When the (11-20) surface of MgPbSe$_3$Sn (#156) (8.3 Å film) is calculated with DFT (r2SCAN), the ionisation energy is 4.96 eV.

When the (001) surface of RuSeTe (#14) (12.3 Å film) is calculated with optB86b-vdW, the ionisation energy is 4.88 eV.

When the (010) surface of Ba$_3$P$_4$Zn$_2$ (#12) (6.5 Å film) is calculated with DFT (PBEsol) (remark: doubtful: the cells may differ in a second way, such as a distortion that only some of them made, so their differences needn't come from the stated change), the ionisation energy is 2.92 eV.

We ran hybrid DFT (HSE06) on the (100) surface of CaRbSb (#129) (10.7 Å film) and found that its ionisation energy is 3.59 eV.

We ran DFT (r2SCAN) on the (001) surface of CaO$_2$Zn (#62) (16.0 Å film) and found that its ionisation energy is 6.16 eV.

We ran MS0 on the (0001) surface of lanthanum(III) selenide (#167) (6.5 Å film) and found that its ionisation energy is 4.50 eV.

We ran vdW-DF-C09 on the (010) surface of Mg$_2$Nb$_2$O$_7$ (#12) (13.1 Å film) and found that its ionisation energy is 6.93 eV.

When the (010) surface of AlIn$_2$NP$_2$ (#44) (9.8 Å film) is calculated with DFT (LDA), the ionisation energy is 4.75 eV.

We ran DFT (PBEsol) on the (010) surface of CuIrS$_2$ (#11) (12.5 Å film) and found that its ionisation energy is 5.24 eV.

We ran optB86b-vdW on a two-dimensional structure of HfS$_4$Se$_2$Sn$_2$ (#12) (3 layers) and found that its ionisation energy is 6.14 eV.

When the (001) surface of Cr2TeO6 (P42/mnm) (4.6 Å film) is calculated with HSE03, the ionisation energy is 5.63 eV.

When the (001) surface of silver metaborate (#15) (5.7 Å film) is calculated with DFT (r2SCAN), the ionisation energy is 6.58 eV.

When the (010) surface of scandium dioxide (#12) (6.7 Å film) is calculated with DFT (PBEsol), the ionisation energy is 4.75 eV.

When a two-dimensional structure of InSbSe$_3$ (#156) (2 layers) is calculated with HLE17 (remark: doubtful), the ionisation energy is 6.38 eV.

We ran MS0 on a sheet of InGeS3 (P-31m) (2 layers) and found that its ionisation energy is 6.49 eV.

When the (0001) surface of BiF3 (P-3c1) (7.2 Å film) is calculated with DFT (LDA), the ionisation energy is 8.83 eV.

When the (001) surface of perovskite GaO$_3$Y (7.9 Å film) is calculated with r²SCAN+D3(BJ), the ionisation energy is 6.27 eV.

When the (110) surface of CdS$_2$Zn (#26) (3.4 Å film) is calculated with DFT (r2SCAN), the ionisation energy is 6.07 eV.

When the (11-20) surface of CdHg$_3$S$_2$Te$_2$ (#160) (8.7 Å film) is calculated with DFT (PBEsol), the ionisation energy is 5.27 eV.

When a thin film exposing the (111) face of Br$_6$Rb$_2$Zr (about 12 Å thick (on the ordered crystal's own axes), with Tl for the outermost Rb) is calculated with vdW-DF3-opt1, the ionisation energy is 6.86 eV.

When the (100) surface of HI$_2$K (#140) (3.9 Å film) is calculated with hybrid DFT (HSE06), the ionisation energy is 6.93 eV.

We ran DFT (r2SCAN) on a sheet of CoCl3 (P-31m) (2 layers) and found that its ionisation energy is 7.13 eV.

When the (001) surface of CaPb4S5 (Immm) (10.4 Å film) is calculated with hybrid DFT (HSE06), the ionisation energy is 4.65 eV.

We ran WC on the (001) surface of indium arsenide (#136) (8.6 Å film) and found that its ionisation energy is 5.07 eV. Experimentally, InAs (F-43m) has an ionisation energy of 5.3 eV (photoemission threshold).